DFT results

1. ZnTe1−xSx (x = 0.756) in F-43m, #216, random solid solution: r²SCAN+rVV10 E_f -0.83 eV per atom
2. wurtzstannite copper zinc germanium sulfide, Sb substituting for Ge (Sb_{Ge}), under the most favorable growth conditions for the defect: r²SCAN with HSE06 band edges defect formation energy at the valence band maximum (q = +1) 0.90 eV, defect formation energy at the valence band maximum (q = 0) 1.60 eV, defect formation energy at the valence band maximum (q = -1) 2.75 eV
3. BaFe2Al9 in P6/mmm, (0001) surface, ending in BaFe2Al3 over 6 Al and, on the other side, ending in 6 Al over BaFe2Al3: r²SCAN average surface energy 1.41 J m⁻², half the trace of the mean surface stress tensor (tensile positive) 0.6 N/m
4. Cd2OSe in I-42d, (101) surface, ending in half a plane of Cd over Se, from the bulk band edges: HSE conduction band minimum below the vacuum level 5.35 eV
5. CuAu-ordered GaAlAs2 in P-4m2, #115, (1 0 0) surface plane, outermost layer AlAs, subsurface GaAs, from the bulk band edges: r²SCAN conduction band minimum below the vacuum level 3.84 eV
6. monoclinic Ag2In2Te3S in C2, #5, F substituting for S (F_{S}), under the most favorable growth conditions for the defect: r²SCAN+rVV10 with HSE06 band edges E_form (E_F at midgap) 1.25 eV
7. cubic Cd3BeSe4 in P-43m, #215, Li substituting for Cd (Li_{Cd}): r²SCAN+rVV10 with HSE06 band edges (remark: further charges may be stable) no. of unpaired e⁻ (charge 0) 1, no. of unpaired e⁻ (charge -1) 0.00
8. tetragonal ScVP in P4/nmm, #129, (1 0 1) surface plane, outermost layer Sc, subsurface Sc and, on the other side, outermost layer V, subsurface 2 P: r²SCAN average surface energy 2.21 J m⁻², half the trace of the mean surface stress tensor (tensile positive) 0.9 N/m
9. CuGaS1.792Se0.208 in I-42d, random alloy: r²SCAN ΔH_mix 3.0 meV atom⁻¹, ΔH_mix/[x(1 − x)] 0.065 eV per shared site, theoretical density 4.55 g/cm^3, volume in excess of the Vegard's law prediction 0.0 %
10. monoclinic zirconia in P21/c, #14, complex of Si substituting for Zr and La substituting for Zr (Si_{Zr}–La_{Zr}): PBE0 (remark: the host may rearrange around La_Zr–Si_Zr(+1)) binding energy E_b for La_{Zr} (q = 0) + Si_{Zr} (q = +1) → (La_{Zr}–Si_{Zr}) (q = +1) (energy cost of separating the pair) 0.87 eV
11. monoclinic La3B2N5 in P21/c, #14, neutral La vacancy (V_{La}), Wyckoff 4e, x = 0.01, y = 0.11, z = 0.12, lanthanum-rich growth conditions: r²SCAN E_f (unrelaxed) 9.94 eV, change in net magnetic moment 1 Bohr magnetons
12. triclinic C18H12Lu2O14 in P-1, #2: r²SCAN+rVV10 convex hull distance ΔE_hull 130 meV atom⁻¹, cohesive energy (E_coh) 5.67 eV per atom, theoretical density 2.80 g/cm^3